First-principles data

Formula & Case & Functional & Remark & Result \\
\hline
hydroxylated (101) surface of α-cristobalite SiO2, 4.9 OH nm⁻², all single silanols & reaction O-Si(nPr)(OMe)2* + H2O → O-Si(OH)(OMe)2* + C3H8 (co-reactant's ligand exchange; following O-H* + Si(nPr)(OMe)3 → O-Si(nPr)(OMe)2* + MeOH; the grafted Si is bonded to one O of the surface), slab model with a 1.63 nm² lateral cell & RPBE//r2SCAN+rVV10 & not checked against measurements & E_ads before reaction (negative = bound) -0.24 eV; ΔE_rxn from the separated reactants to the separated products -1.40 eV; reaction energy for the lowest-energy site found, between separated reactants and separated products -1.41 eV; pre-desorption reaction energy, from separated reactants to adsorbed products -0.96 eV; product desorption energy -0.44 eV \\
otherwise H-covered Si(001)-2×1 with rebonded SB steps & reaction GeH4(g) → GeH3* + H* (dissociative adsorption) at the two atoms of the upper terrace's last dimer (bare Si and bare Si), 4.73 nm² cell & r2SCAN+rVV10 & not checked against measurements & E_ads before reaction (negative = bound) -0.20 eV; energy of the product relative to the separated reactants -2.38 eV \\